Simulation summary

Compound, Space group, System, Theory, Remark, Result, experiment
GaSiS₃, "P3̄1m, No. 162", -, HSE06, -, electronic part of the relative permittivity (εel) 6.46; n 2.54; linear birefringence 0.621; sub-bandgap reflectance 0.190; αel 15.4 Å³ per formula unit, -
YAgSe₂, "P2₁2₁2₁, No. 19", -, r2SCAN+SOC, -, intrinsic carrier concentration at 900 K 6.5e+15 cm^-3, -
zinc iodate (Zn(IO₃)₂), "P2₁, No. 4", -, r²SCAN, -, "ωLO,max 824 1/cm", -
osmium tetrachloride (OsCl₄), "Cmmm, No. 65", -, r2SCAN+rVV10, -, pressure coefficient dω/dp of the highest optical phonon 7.1 cm-1/GPa; Grueneisen coefficient of the highest-lying vibrational mode 0.34; γ_min for phonon modes with ω ≥ 50 cm-1 0.1; K0 18 GPa, -
AgAlCr₄Se₈, "F4̄3m, No. 216", -, r2SCAN and HSE06, -, "frequency of the strongest IR mode 321 1/cm; intensity of the strongest infrared line 1219 km/mol; total infrared intensity 2735 km/mol; ωLO,max 336 1/cm", -
tantalum oxynitride (TaON), "I4₁md, No. 109", 300 K, r²SCAN, -, third- to second-order force ratio F3/F2 in percent at classical thermal displacements 13; percentage share of four-phonon interactions in the scattering of heat-conducting phonons 10; wave-like tunneling share of κL in percent 2, -
C₈H₄N₄O₂Pb, "C222₁, No. 20", holes in the valence band, HSE06+SOC, "The holes are so heavy that they may hop rather than move in bands, which the calculation assumes", thermopower at room temperature for a doping level of 1e+18 cm⁻³ 715 μV/K; thermopower at room temperature for a doping level of 1e+19 cm⁻³ 516 μV/K; thermopower at room temperature for a doping level of 1e+20 cm⁻³ 318 μV/K; thermopower at room temperature for a doping level of 1e+21 cm⁻³ 120 μV/K, -
GdBiO₄, "P2₁/c, No. 14", 600 K, r²SCAN, -, "single-grain lattice thermal conductivity κl (a axis, 100 nm grain) 1.1 W/mK; lattice thermal conductivity κL of an individual 100 nm crystallite along the b axis 1.6 W/mK; c-axis lattice thermal conductivity of a single 100 nm grain 1.7 W/mK", -
Sm₃NiGaS₇, "P6₃, No. 173", 300 K, r²SCAN, -, ω at 50% κph accumulation 36 1/cm; ω at 90% κph accumulation 86 1/cm, -
MgCdO2, Cm, electrons, r2SCAN+SOC, -, max. power factor/τ (T = 300 K) 2.1 ×10¹⁰ W/(m K² s); max. power factor/τ (T = 600 K) 5.8 ×10¹⁰ W/(m K² s); max. power factor/τ (T = 900 K) 11 ×10¹⁰ W/(m K² s), -
ordered BaTe₀.₇₅Se₀.₂₅, "Pmmm, No. 47", 600 K, r2SCAN+rVV10, -, "single-grain lattice thermal conductivity κl (a axis, 100 nm grain) 1.6 W/mK; lattice thermal conductivity κL of an individual 100 nm crystallite along the b axis 1.7 W/mK; c-axis lattice thermal conductivity of a single 100 nm grain 1.6 W/mK", -
rhombohedral Ni3Se2, R32, -, r²SCAN, -, enthalpy of formation -0.29 eV/atom, "formation enthalpy -179.5 kJ/mol (298.15 K, direct reaction calorimetry)"
BaAg₂MnS₄, "I222, No. 23", -, r²SCAN, -, average on-site IFC (Ag) 59 N/m; average on-site IFC (Ba) 61 N/m; average on-site IFC (Mn) 170 N/m; average on-site IFC (S) 88 N/m, -
CaCrTi(PO₄)₃, "R3c, No. 161", -, r2SCAN+U and HSE06, -, C11 230 GPa; C12 99.2 GPa; C13 97.6 GPa; C33 219 GPa; C44 69.8 GPa; C14 -6.7 GPa, -
ordered Mg₀.₇₅Cd₀.₁₂₅Zn₀.₁₂₅O, "P4/mmm, No. 123", holes in the valence band, r2SCAN+SOC, -, thermopower at room temperature for a doping level of 1e+18 cm⁻³ 515 μV/K; thermopower at room temperature for a doping level of 1e+19 cm⁻³ 317 μV/K; thermopower at room temperature for a doping level of 1e+20 cm⁻³ 123 μV/K; thermopower at room temperature for a doping level of 1e+21 cm⁻³ 14 μV/K, -
rhombohedral silver bismuth selenide, "R3̄m, No. 166", holes in the valence band, HSE06+SOC, -, thermopower at 600 K for a doping level of 1e+18 cm⁻³ 300 μV/K; thermopower at 600 K for a doping level of 1e+19 cm⁻³ 459 μV/K; thermopower at 600 K for a doping level of 1e+20 cm⁻³ 281 μV/K; thermopower at 600 K for a doping level of 1e+21 cm⁻³ 114 μV/K, -
Sm₂Mo₂O₇, "I4₁/a, No. 88", -, r2SCAN+U, -, enthalpy of formation -2.93 eV/atom, -
CoGaAl, "Pnma, No. 62", -, r²SCAN, -, electrical resistivity along the a axis at room temperature 24 μΩ-cm; resistivity ρb at room temperature 11 μΩ-cm; ρ (I ∥ c) at room temperature 30 μΩ-cm, -
KReO4, I41/a, electrons, HSE06+SOC, -, thermopower at 600 K for a doping level of 1e+18 cm⁻³ -739 μV/K; thermopower at 600 K for a doping level of 1e+19 cm⁻³ -541 μV/K; thermopower at 600 K for a doping level of 1e+20 cm⁻³ -344 μV/K; thermopower at 600 K for a doping level of 1e+21 cm⁻³ -164 μV/K, -
half-Heusler NbRuSb, F-43m, -, r2SCAN+SOC, "The undoped crystal's own electrons and holes change the coefficient by 10 μV/K or more up to 10¹⁸ per cm³ at 600 K and up to 10¹⁹ at 900 K, and the second set's often at heavier doping and lower temperature too. Those values, of which some even have their sign reversed, hang on the gap, and on giving electrons and holes the same relaxation time. HSE06 gives these bands a gap of 1.00 eV", "S (undoped, 300 K) -365 μV/K; S (undoped, 600 K) -159 μV/K; S (undoped, 900 K) -97 μV/K", -
PbFCl-type barium fluoride bromide, -, -, r2SCAN+rVV10, -, one-dimensional r.m.s. amplitude of vibration of barium atoms at 298 K 0.100 Å; one-dimensional r.m.s. amplitude of vibration of bromine atoms at 298 K 0.118 Å; one-dimensional r.m.s. amplitude of vibration of fluorine atoms at 298 K 0.115 Å, -
yttrium pentaphosphate (YP₅O₁₄), "C2/c, No. 15", -, r²SCAN, -, "frequency of the strongest IR mode 987 1/cm; intensity of the strongest infrared line 1282 km/mol; total infrared intensity 15527 km/mol; ωLO,max 1401 1/cm", -
CsNaTiO3, Cmcm, -, r²SCAN, without LO-TO splitting, highest Γ-point phonon frequency 807 1/cm, -
NaCuMnSe2, P3m1, -, r²SCAN, -, "u_rms,∥c(Se, 298 K) 0.116 Å; rms displacement of Se perpendicular to c at 298 K 0.109 Å", -